Within HLE16, barium silver arsenide (Ba2AgAs) in Fm-3m, cubic is found to have an electron effective mass of 0.21 electron masses.

Within r²SCAN+D3(BJ), divanadium pentasulfide (V2S5) in P2_1/m, monoclinic ((001) biaxial strain, ε = -0.5%) is found to have a lattice constant a of 7.480 Å, a lattice constant b of 4.441 Å, a lattice constant c of 8.437 Å, a density of 3.108 g/cm³, a mean distance to the nearest neighbour of 2.147 Å and a shortest distance from V to its first shell of neighbours of 2.024 Å. When unstrained V2S5 (phase not stated) is measured, the density is 3 g/cm³ (specific gravity).

Within HSE06+D3(BJ), AgBrCl in P2_1/m, monoclinic (uniaxial ε_[010] = +2%, ε⊥ = 0) is found to have a lowest optical phonon at the zone centre (negative if imaginary) of 28.68 cm⁻¹.

Within PBEsol, Li2RbAsBr6 in R-3, rhombohedral is found to have a bulk modulus of 13 GPa.

scandium platinum silicide (ScPt5Si) in P4/mmm, tetragonal was studied in r2SCAN, where its lattice constant a equals 3.949 Å, its lattice constant c equals 7.022 Å, its density equals 15.90 g/cm³ and its mean distance to the nearest neighbour equals 2.553 Å.

ordered Mg0.75Zn0.25O in C2/m, monoclinic ((100) biaxial strain, ε = +1.5%) was studied in HSE06, where its calculated band gap equals 4.9 eV.

Within r²SCAN+rVV10, intermetallic MnFe7 in Fm-3m, cubic is found to have a formation energy of 0.1 eV per atom.

Within PBEsol, zinc metagermanate (ZnGeO3) in R-3, rhombohedral (in the unit cell of ZnHfO3) (remark: without LO-TO splitting) is found to have a highest zone-center phonon of 583 cm⁻¹.

NbCaSbO6 in Cm, monoclinic was studied in MACE-MPA-0+D3(BJ) (machine-learned potential), where its shear modulus (Hill average) equals 47.86 GPa, its Young's modulus (Hill average) equals 121.7 GPa, its Poisson's ratio (Hill average) equals 0.271, its longitudinal speed of sound in a polycrystal equals 5.756 km/s, its transverse speed of sound in a polycrystal equals 3.225 km/s and its elastic Debye temperature equals 442.8 K.

SrNa2SiSSe3 in Cm was studied in r2SCAN, where its lowest optical phonon at the zone centre (negative if imaginary) equals 64.87 cm⁻¹.

Within HSE12s, ZrPt3S5Te3 in P3m1, trigonal is found to have a calculated band gap of 0.0 eV.

Tl3TeCl in C2/m was studied in r²SCAN+rVV10, where its lowest optical phonon at the zone centre (negative if imaginary) equals 14.05 cm⁻¹.

Within PBEsol, B5P2AsSb2 in R3m is found to have a bulk modulus of 131 GPa.

LiNbO3-type zinc metastannate in R3c, rhombohedral (uniaxial [1-100] strain of +1.5%) was studied in PBEsol (remark: without LO-TO splitting), where its highest zone-center phonon equals 663 cm⁻¹.

Within HSE06, K2Sb2STe2Se in P1, triclinic is found to have a calculated band gap of 1.7 eV.

Within r2SCAN, half-Heusler RhZrSb is found to have a calculated smallest direct gap of 2.221 eV.

Within r2SCAN, yttrium silver phosphide (YAgP) in P-6m2, hexagonal is found to have a formation energy of -0.8 eV per atom.

Within EAM (force field), intermetallic WTi5 in R32, rhombohedral is found to have a bulk modulus of 122 GPa.

intermetallic ZrNbRe2 in P4/mmm, tetragonal (applied [100]–[001] shear of +3.38%) was studied in PET-OMAD-S (machine-learned potential), where its lowest optical phonon at the zone centre (negative if imaginary) equals 121.7 cm⁻¹.

Within PET-OMat-S (machine-learned potential), delta′-niobium mononitride in P6_3/mmc, hexagonal ((11-20) biaxial strain, ε = +0.5%) is found to have an energy relative to the unstrained cell of 1.005 meV/atom and a mean in-plane stress, positive in tension of 3.003 GPa.

intermetallic HfRhPtMg in I-4m2, tetragonal was studied in PBEsol, where its density of states within about 0.2 eV of the Fermi level equals 0.323 states/eV per atom, its mean Fermi velocity equals 6.384 10⁵ m/s, its shear modulus (Hill average) equals 62.53 GPa, its Young's modulus (Hill average) equals 167.4 GPa, its elastic constant C11 equals 228.5 GPa and its elastic constant C12 equals 120.5 GPa.

Within r²SCAN-L, ordered Sn0.5Ge0.5 in P3m1, trigonal is found to have a density of states within about 0.2 eV of the Fermi level of 0.135 states/eV per atom.

NiSrTeO6 in P312, trigonal was studied in PBEsol, where its volume equals 13 Å³ per atom.

Within PET-OMat-S (machine-learned potential), ordered Cd0.5Zn0.5Ga3 in P4/mmm, tetragonal is found to have a volume of 19 Å³ per atom.